First-principles data

compound & space group & theory & energy of formation [eV per atom] \\
\hline
Se$_2$S & C2/m & r2SCAN+rVV10 & 0.23 \\